DFT results

formula & symmetry & system & method & remark & result \\
\hline
pristine Ir(111) & - & ordered monolayer of the sulfonic acid C8H18O3S (R-SO3H → RSO3* + ½ H2, R = octyl), surface density 3.93 molecules per nm², 1 in each cell & BEEF-vdW on rev-vdW-DF2 geometries & not checked against measurements; a thicker slab probably binds a little more strongly & ΔE_rxn per molecule (vs uncoated surface + gas, negative if favourable) -1.03 eV \\
amorphous ternary oxide containing indium and zinc in a mole ratio of 1 to 5 & - & O atom (neighbours Zn at 1.96 Å (which has 4 O), Zn at 2.00 Å (5 O), In at 2.16 Å (6 O), In at 2.18 Å (6 O)), no defects, quench #1, broadening = 1 eV, energy calibrated to expt. ZnO peak & r2SCAN with a full core hole & such values missed their lab check; a learned potential made the glass & O K-edge absorption onset at a cross section of 0.25 Mb 531.71 eV; centroid energy of the O K-edge absorption spectrum between 528 and 548 eV 538.69 eV; photon energy of the 1st of 2 absorption maxima at the oxygen K edge 534.0 eV; absorption peak position E_peak at the O K edge (peak 2 of 2) 539.0 eV \\
monoclinic hafnium oxide & #14 & Nb_Hf–Ba_Hf center, charge 0, spin 1/2, about C1 symmetry, nucleus: O with 2 Hf at 2.00 to 2.06 Å, 1 O at 2.04 Å and 1 Ba at 2.45 Å, 2.04 Å from the atom with the most spin & DD-PBE0 on HSE06 geometries & this charge is never the stable one & isotropic hyperfine interaction with the oxygen-17 nucleus -63.2 MHz; electron–nuclear dipolar coupling constant T for ¹⁷O (A∥ = A_iso + 2T) -71.8 MHz; ¹⁷O quadrupolar coupling constant C_Q -6.19 MHz; spin density integrated over the atom's Voronoi cell 0.424 electrons \\
amorphous oxide with a metal composition of In:Ga:Zn = 5:1:6 & - & Zn atom (neighbours O at 1.91, 1.93, 1.95 and 2.05 Å; nearest metal Ga at 3.00 Å; 3.68 Å from the defect) at interstitial H (charge +1; as a hydroxyl; nearest metals Zn at 2.4 Å, Ga at 2.5 Å, In at 2.7 Å, In at 2.7 Å and In at 3.0 Å) & HSE06 on r2SCAN geometries & such values missed their lab check; a learned potential made the glass; includes a lasting rearrangement of the glass & ⁶⁷Zn quadrupole coupling C_Q (eQV_zz/h) 20.6 MHz; EFG asymmetry parameter η 0.46 \\
monoclinic zirconia & #14 & As_Zr, in the q = -1 charge state & r2SCAN + T-matrix & not checked against measurements; the defect's scattering is probably a little low; a charged defect's resonance can depend on the cell's size; the host's anharmonic force constants fit less well than usual & lowest resonance frequency of phonon scattering from scattering phase shifts, sharp and broad resonances alike 8.3 THz \\
α-quartz silica & - & v_O–C_Si center, M_tot = 0 μ_B at q = 0, M_tot = 1 μ_B at q = -1, metastable state at q = 0 & HISS + one-dimensional multiphonon theory with HSE06 coupling & it has rearranged away from the named sites; such values missed their lab check badly, and real capture can be far faster & direct multiphonon electron capture cross-section at 300 K, charge state 0 4.6e-20 cm² \\
periclase (magnesium oxide) & - & Ti_Mg–B_Mg center, charge 0, spin 3/2, about C1 symmetry, nucleus: O with 1 B at 1.54 Å and 5 Mg at 2.08 to 2.37 Å, 3.49 Å from the atom with the most spin & r2SCAN on HSE06 geometries & a state with opposed spins is lower; the ground state is unsure; in a test radical the isotropic part was over 25% off the all-electron value & isotropic hyperfine interaction with the oxygen-17 nucleus -24.0 MHz; electron–nuclear dipolar coupling constant T for ¹⁷O (A∥ = A_iso + 2T) -1.97 MHz \\
bare rutile-phase SnO2(110) slab & - & reaction Sn(OiPr)* + iPrOH(g) → Sn(OiPr)2* + H* (on O) at a top Sn atom (originally bonded to 5 O), 1.29 nm² surface cell & HSE06-D3(BJ)//r2SCAN+rVV10 & not checked against measurements; a state may be metastable; sensitive to the slab's thickness & reaction energy of the ligand uptake step 0.04 eV \\
hydroxylated α-Al2O3(0001), with 15.3 bridging OH per nm² & - & C atom (bonded to H and 3 C; one of 3 alike) of intact adsorbed Al(iBu)3, coverage 0.73 per nm² & HSE06 ΔSCF on r2SCAN+rVV10 geometries & not checked against measurements & core-level C 1s binding-energy shift (relative to C bonded to H and 3 C in gaseous Al(iBu)3) -1.67 eV \\
zincblende silicon carbide & - & C_i, 3C polytype, charge +1, D2 but nearly D2d symmetry & DFT (r2SCAN) & - & d(C–C) at the defect 1.315 angstrom; total spin moment m_spin 1 μ_B \\
reaction Ru(C2H5)Cp(CO)2* → Ru(C2H5)(CO)2* + (Cp)* on Ru(0001) precovered with 3.8 NH per nm² & - & surface cell area 1.59 nm² & r2SCAN+rVV10//rev-vdW-DF2 & the same calculation in rev-vdW-DF2 missed its lab check on clean surfaces' barriers; DFT didn't follow the whole path & activation energy (E_a) relative to the adsorbed reactant state 0.61 eV; TS energy vs. gas-phase reactant -2.15 eV \\
F-43m CdTe containing 2.3×10²⁰ cm⁻³ of Al_Cd defects (1.56% of Cd sites) & - & periodic supercell, dopant charge state q = 0, undoped r2SCAN+rVV10 cell parameters, site point group -43m & DFT (r2SCAN) & not checked against measurements & interatomic distance from Al averaged over its first nearest neighbors (1NN) 2.658 angstrom; shift of Al away from its nominal lattice site 0.00 angstrom; average nearest-neighbor distance of the replaced atom in the undoped crystal 2.822 angstrom \\
Si(100)-(2×1) slab fully Cl-capped at the dimers, one Cl per dimer atom & - & etch step F(g) → F (on its neighbour Si), with the surface's Si-Si (the named bond) parted (the first reaction of F• near the Si-Si dimer bond of (*Si)2(*SiCl)SiCl), 1.18 nm² surface cell & r2SCAN+rVV10 & - & product-state length of the new Si-F bond 1.61 angstrom \\
hexagonal La2O3(0001) hydroxylated to 10.0 OH groups/nm² & - & N atom (in C12H29N3Ta; bonded to C and Ta; accepting an H bond from O) of the adsorbed product of the step O-H* + Ta(NtBu)(NEt2)3 → O-Ta(NtBu)(NEt2)2* + HNEt2, θ = 0.83 nm⁻² & r2SCAN on r2SCAN+rVV10 geometries & one of several forms of this termination; the surface is metastable, as it has a lower form; the product may have lower forms; a little less sure, as it converged slowly & Bader charge on core-ionised N, counting the hole's positive charge -1.19 e; screening electrons gained by the adsorbate with the core hole (Bader count, which overstates charge transfer) 0.22 \\
amorphous InGaZnO4 with a low mass density of 4.75 g cm⁻³ & - & Ga atom (neighbours O at 1.88, 1.90 and 1.92 Å; nearest metal Ga at 2.81 Å; 1.78 Å from the defect) with the most spin in its sphere at an O vacancy with two H 3.0 Å away (charge +1; as H2; the missing O was bonded to 1 Ga and 2 Zn; the metals nearest to the vacant site are Ga at 1.8 Å, Zn at 2.6 Å, Zn at 2.8 Å, In at 3.1 Å and Ga at 3.7 Å) & DFT (r2SCAN) & not checked against measurements; a learned potential made the glass; the structure isn't a minimum in HSE06; this method's Ga and In couplings were 30 to 70% too small in two measured radicals; the isotropic part lacks core polarization; this form is never the stable one in HSE06 & A_iso(⁶⁹Ga) 2963 MHz; smallest-magnitude principal value of the ⁶⁹Ga hyperfine tensor 2889 MHz; principal ⁶⁹Ga hyperfine coupling constant of intermediate magnitude 2891 MHz; principal ⁶⁹Ga hyperfine coupling constant of largest magnitude 3109 MHz \\
β-Si3N4 & P63/m & P on Si's site next to P on Si's site, net spin 1 μB at charge +1 and 0 μB at charge 0, in a metastable form at charge 0 & HISS & one charge is never the lowest (negative U); such values missed their lab check & reorganization energy in charge state +1, from the optimized geometry of charge state 0 1.52 eV; dimensionless Huang–Rhys coupling constant S for the defect relaxing in charge state +1 from its charge 0 geometry 31; effective phonon energy ħΩ in charge state +1, along the +1/0 configuration coordinate 45 meV; reorganization energy in charge state 0, from the optimized geometry of charge state +1 1.51 eV; dimensionless Huang–Rhys coupling constant S for the defect relaxing in charge state 0 from its charge +1 geometry 32; effective phonon energy ħΩ in charge state 0, along the +1/0 configuration coordinate 44 meV \\